Calculated properties

* diffusion of the pair of substitutional S and a vacancy on Cu sites along the (211) twin boundary in θ-CuAl2: DFT (r2SCAN) (remark: not checked against measurements; the defect's lowest form includes an antisite, and might come apart) segregation energy from the same defect in bulk CuAl2 (negative if bound) -0.80 eV